DFT results

Formula; Space group; Method; Remark; E_form [eV/atom]
rhombohedral IrSn; R-3m; r2SCAN; -; 0.1
Mg5HgO6; C2/m; optB88-vdW; doubtful: it includes the strain energy of another functional's geometry; -2.6
cubic CuIn4ScO8; F-43m; MACE-MPA-0 (machine-learned potential); -; -1.8
orthorhombic VPd2Au; Cmcm; HSE06; "not the ground state; doubtful"; -0.4
monoclinic C4H7BrINS2; Cc; PET-MAD-S 1.6 (machine-learned potential); -; -0.2
rhombohedral Mg4Au3Pb; R-3m; PBEsol; -; -0.4
LiZrIrSn; P-43m; LDA; doubtful: it includes the strain energy of another functional's geometry; -0.5
NbCuNi; Pma2; MACE-MPA-0 (machine-learned potential); -; 0.0